{"formula": "Ca2Mn3ReO16", "sg": "Cm", "xc": "rVV10", "formation energy [eV per atom]": -1.88}
{"formula": "CoPt2Ni2Si4", "sg": "P3m1", "xc": "PET-OMat-S (machine-learned potential)", "formation energy [eV per atom]": -0.32}
{"formula": "TiPtO4", "sg": "I4_1md", "xc": "DFT-PBEsol", "formation energy [eV per atom]": -1.83}
{"formula": "PdF5", "sg": "C2/c", "xc": "TM", "remark": "doubtful: it includes the strain energy of another functional's geometry", "formation energy [eV per atom]": -1.04}
{"formula": "Ba3Ag4Sn2", "sg": "C2/m", "xc": "PET-OMat-S (machine-learned potential)", "formation energy [eV per atom]": -0.40}
{"formula": "BaCaAg2SeTeF2", "sg": "Imm2", "xc": "DFT-r2SCAN", "formation energy [eV per atom]": -2.18}
{"formula": "Hf2ZrNiPd3As4", "sg": "Cm", "xc": "optB88-vdW", "remark": "doubtful: it includes the strain energy of another functional's geometry", "formation energy [eV per atom]": -0.63}
{"formula": "Ba6Sr2Pd", "sg": "Fm-3m", "xc": "DFT-PBEsol", "formation energy [eV per atom]": -0.14}
{"formula": "Y3Co", "sg": "Pnma", "xc": "r²SCAN+rVV10", "remark": "doubtful: it includes the strain energy of another functional's geometry", "formation energy [eV per atom]": -0.05}
{"formula": "Sr6RhGa2", "sg": "P-62m", "xc": "PET-OMAD-S (machine-learned potential)", "formation energy [eV per atom]": -0.23}
{"formula": "Sc2ZrAl5", "sg": "I4/mmm", "xc": "DFT-r2SCAN", "formation energy [eV per atom]": -0.50}
{"formula": "Y8CoIr3Pd2", "sg": "Pm", "xc": "DFT-PBEsol", "formation energy [eV per atom]": -0.66}
{"formula": "In3Ga4P2As5", "sg": "Cm", "xc": "r²SCAN+D3(BJ)-ATM", "formation energy [eV per atom]": -0.41}
{"formula": "ordered Cs0.25K0.75Au", "sg": "Im-3m", "xc": "MS2", "formation energy [eV per atom]": -0.04}
{"formula": "Mg4RhNi", "sg": "P4/mmm", "xc": "DFT-HSE06", "remark": "doubtful: it includes the strain energy of another functional's geometry", "formation energy [eV per atom]": -0.33}
{"formula": "NaAcTe2", "sg": "R-3m", "xc": "DFT-PBEsol", "formation energy [eV per atom]": -1.35}
{"formula": "YBiO4", "sg": "C2/c", "xc": "DFT-HSE06", "formation energy [eV per atom]": -2.02}
{"formula": "V5Al4", "sg": "I4/mmm", "xc": "DFT-PBEsol", "formation energy [eV per atom]": -0.16}
{"formula": "BeCdPb2As4", "sg": "I-42m", "xc": "PBEsol+D3", "remark": "doubtful: it includes the strain energy of another functional's geometry", "formation energy [eV per atom]": 0.03}
{"formula": "SnCdHg2S4", "sg": "I-4", "xc": "DFT (LDA)", "formation energy [eV per atom]": -0.40}
{"formula": "FeCoNi3", "sg": "I4mm", "xc": "r²SCAN+rVV10", "formation energy [eV per atom]": -0.02}
{"formula": "Ag4Cu3", "sg": "C2/m", "xc": "SCAN+rVV10", "remark": "doubtful: it includes the strain energy of another functional's geometry", "formation energy [eV per atom]": 0.08}
{"formula": "HfZr4N", "sg": "P-1", "xc": "DFT-HSE06", "remark": "doubtful: it includes the strain energy of another functional's geometry", "formation energy [eV per atom]": -0.67}
{"formula": "Ga2Al3BAs6", "sg": "Cm", "xc": "DFT-PBEsol", "formation energy [eV per atom]": -0.22}